formula & symmetry & case & method & remark & result \\
\hline
HfO2 & Pca21 & interstitial W & r2SCAN with HSE06 band edges & a lower state may be missing; spin-orbit coupling matters here, and is left out; less sure for a partly filled d or f shell; a charge may not be stable; the host's gap may be too narrow & charge-state transition level (3+/2+) referenced to the VBM 2.80 eV; charge-state transition level (3+/2+) under the CBM 3.28 eV \\
Hf_Mo defect in a free-standing 2H-MoTe2 monolayer & - & - & r2SCAN+rVV10 & such values missed their lab check & charge-state transition level (+/0) referenced to the VBM -0.13 eV; charge-state transition level (+/0) under the CBM 1.30 eV; position of the +1/0 defect transition level relative to E_vac -5.21 eV; charge-state transition level (0/−) referenced to the VBM 0.46 eV; charge-state transition level (0/−) under the CBM 0.71 eV; position of the 0/-1 defect transition level relative to E_vac -4.61 eV \\